| Compound | Symmetry | System | Theory | Result |
|---|---|---|---|---|
| Na3CrO4 | - | slab model of the (100) surface, thickness ≈ 10 Å, indices referred to the ordered cell | r2SCAN meta-GGA | density of states within about 0.2 eV of the Fermi level 0.378 states/eV per atom; spin polarisation near the Fermi level 100 %; largest spin moment on one atom 1.319 μB |
| BaHfAs2 | R-3m | - | mBEEF | density of states within about 0.2 eV of the Fermi level 0.118 states/eV per atom |
| Pd2CuAl3 | P4/mmm | - | HSE06 hybrid DFT | density of states within about 0.2 eV of the Fermi level 0.216 states/eV per atom |
| ZrTa8Nb2 | C2/m | (001) surface, 7.1 Å film | r2SCAN+D3(BJ)+SOC | density of states within about 0.2 eV of the Fermi level 1.095 states/eV per atom |